Within r2SCAN+rVV10, the (110) face of tetragonal Co$_{2}$ZnAl$_{3}$ [No. 123] (6.1 Å thick film) is found to have a vacuum work function of 4.68 eV.

A (001)-oriented slab of La$_{2}$Ni$_{3}$Si$_{2}$ (about 12 Å thick, orientation given in the ordered crystal's axes, with palladium in place of the outermost nickel) was studied in r2SCAN meta-GGA, where its vacuum work function equals 3.86 eV.

Within r2SCAN meta-GGA, the (001) face of epsilon-Cu$_{3}$Sn [No. 59] (14.3 Å thick film) is found to have a vacuum work function of 4.56 eV.

The (101) facet of Bi2CuY [P4/nmm] (8.1 Å film) was studied in HSE06 hybrid DFT, where its vacuum work function equals 4.05 eV.

Within DFT-LDA, the (111) face of cubic ZrAl$_{3}$ (4.7 Å thick film) is found to have a vacuum work function of 4.44 eV. Experimentally, ZrAl3 (phase not stated) has a work function of 3.31 eV (1400 K, approximate).

Within HSE06 hybrid DFT, the (001) face of orthorhombic AgCu$_{3}$ [No. 74] (14.8 Å thick film) is found to have a vacuum work function of 4.39 eV.

Within DFT (PBEsol), the (100) surface of Ni2CuIn [I-4m2] (9.3 Å film) is found to have a vacuum work function of 4.58 eV.

Within r2SCAN-L, the (100) surface of PdF4 [Fdd2] (6.9 Å film) is found to have a vacuum work function of 8.70 eV.

The (110) face of tetragonal Rh$_{5}$Cu [No. 123] (5.7 Å thick film) was studied in HSE06 hybrid DFT, where its vacuum work function equals 4.95 eV.

The (110) surface of Ti4AgAl5 [P4/mmm] (6.0 Å film) was studied in vdW-DF3-opt1, where its vacuum work function equals 4.26 eV.

Within optB88-vdW, the (10$\bar{1}$0) face of trigonal Sc$_{3}$Sb$_{2}$S [No. 164] (13.6 Å thick film) is found to have a vacuum work function of 3.87 eV.

The (100) face of tetragonal ScNi$_{2}$P$_{2}$ [No. 139] (3.7 Å thick film) was studied in r2SCAN meta-GGA, where its vacuum work function equals 4.22 eV.

The (100) surface of IrAu2Zn5 [I4/mmm] (4.0 Å film) was studied in r2SCAN meta-GGA (remark: doubtful: the cells may differ in a second way, such as a distortion that only some of them made, so their differences needn't come from the stated change), where its vacuum work function equals 4.35 eV.

The (110) face of tetragonal Ti$_{4}$RuFe$_{3}$ [No. 123] (8.4 Å thick film) was studied in r2SCAN+rVV10, where its vacuum work function equals 4.70 eV.

Within r2SCAN meta-GGA, the (010) face of monoclinic RaCoN$_{3}$ [No. 12] (6.7 Å thick film) is found to have a vacuum work function of 2.39 eV.

The (10-10) surface of Sc3O [R-3c] (8.1 Å film) was studied in DFT (PBEsol), where its vacuum work function equals 3.06 eV.